r²SCAN with semicore states gives a Zn atom (bonded to 5 O at 1.95 to 2.30 Å) in reduced-density amorphous InGaZnO4 (ρ = 5.53 g cm⁻³) (defect-free, melt-quenched sample 7) (remark: such values missed their lab check; a learned potential made the glass) a ⁶⁷Zn quadrupole coupling constant (C_Q) of 25.5 MHz.